MS-B86bl run on Ti3Pd5 (P4/mmm), Sr substituting for Ti (next to 10 Pd and 4 Ti), 1 in 12 (remark: doubtful: it includes the strain energy of another functional's geometry) finished: substitution energy = 2.91 eV
r2SCAN+SOC run on intermetallic ScZn2 (P63/mmc, hexagonal), In_{Zn} (6-fold site), 1/24 substitution (remark: doubtful: it includes the strain energy of another functional's geometry) finished: substitution energy = 0.08 eV
PBEsol run on Ti4Ni2O (Fd-3m), Cu substituting for Ni, 1 in 8 finished: substitution energy = 0.67 eV
r2SCAN run on β-Co, Sc_{Co}, 1/27 substitution finished: substitution energy = 0.34 eV